Calculations on the (031) surface plane of tricobalt carbide (Co3C) (Pnma, No. 62) (terminated by C over 2 Co) with r2SCAN yield an isotropic surface stress f (tensile positive) of 2.9 N/m.

With r2SCAN, we obtain for the (001) Fe1 Pt2 Ti1 surface (I4/mmm, No. 139) (terminated by a half layer of Pt over TiFe) an isotropic surface stress f (tensile positive) of 1.7 N/m.

With r2SCAN, we obtain for the (0001) As1 P2 Sc3 surface (P-3m1, No. 164) (terminated by a half layer of As over Sc) an isotropic surface stress f (tensile positive) of 0.1 N/m.

With r²SCAN+rVV10, we obtain for the (100) surface of In2GaAs3 (I-4m2) (ending in In2GaAs3 over In2GaAs3) an isotropic surface stress f (tensile positive) of 0.6 N/m.

Calculations on the (102) surface of Sc2PdCu (P4/mmm) (ending in Sc2PdCu over Sc2PdCu) with r2SCAN yield an isotropic surface stress f (tensile positive) of 1.3 N/m.

Calculations on the (100) Ag2 Sn1 Te3 surface (Cmc21, No. 36) (terminated by AgTe over SnTe) with r²SCAN+rVV10 yield an isotropic surface stress f (tensile positive) of 0.0 N/m.

With r2SCAN, we obtain for the (111) surface of rock-salt InSe (Fm-3m) (ending in half a plane of In over Se) an isotropic surface stress f (tensile positive) of 1.2 N/m.

Calculations on the (001) Al1 Pd2 surface (Pnma, No. 62) (terminated by Pd over Al) with r2SCAN yield an isotropic surface stress f (tensile positive) of 1.8 N/m.